Computed values

With PBE0-D3(BJ), we obtain for the gas-phase reaction Te(SMe)2 → Te(SMe) + SMe a length of the Te-S bond to the dissociating ligand before dissociation of 2.368 Å, a Wiberg-Mayer bond order to the leaving group (total) of 0.98, a relaxed bond force constant k_relaxed for the bond that dissociates of 195 N/m, a Σq_Bader over the atoms of the leaving ligand, reactant state of -0.26 e and an electronic dissociation energy to unrelaxed fragments of 227 kJ/mol.